DFT results

[PBEsol] TiMn2 (P63/mmc), +2% biaxial strain in the (0001) plane: strain normal to the (0001) plane = -1.899 %
[PBEsol] Mg1 O2 Zn1 (P3m1), biaxially strained by +1% in the (0001) plane: strain normal to the (0001) plane = -1.203 %
[PBEsol] cadmium germanium diphosphide (CdGeP₂) (R3m), biaxially strained by -1.5% in the (0001) plane: strain normal to the (0001) plane = 1.075 %
[PBEsol] Co4 Dy1 Fe1 (P6̄m2), biaxially strained by -1% in the (0001) plane: strain normal to the (0001) plane = 0.434 %
[PBEsol] Co3 Mn1 (R3̄m), biaxially strained by -1% in the (0001) plane: strain normal to the (0001) plane = 0.643 %
[PBE] As1 Sb3 (R3̄m), biaxially strained by +1.5% in the (0001) plane: strain normal to the (0001) plane = -1.695 %
[PBE] Al2 Lu1 O6 Y1 (P3̄m1), biaxially strained by -1.6% in the (0001) plane: strain normal to the (0001) plane = 1.682 %
[LDA] Pb4 S1 Se1 Te2 (R3m), biaxially strained by +2% in the (0001) plane: strain normal to the (0001) plane = -2.273 %
[r²SCAN] Au1 C2 N2 Na1 (R3̄), biaxially strained by +1% in the (0001) plane: strain normal to the (0001) plane = -0.489 %
[PBE+D3(BJ)] Hf1 Se4 Zr1 (P3̄m1), biaxially strained by +2.25% in the (0001) plane: strain normal to the (0001) plane = -0.931 %
[PBE] Lu1 O3 Y1 (P3m1), biaxially strained by -3% in the (0001) plane: strain normal to the (0001) plane = 3.356 %
[PBEsol] Al2 Ga1 In1 P4 (P3m1), biaxially strained by +3% in the (0001) plane: strain normal to the (0001) plane = -1.402 %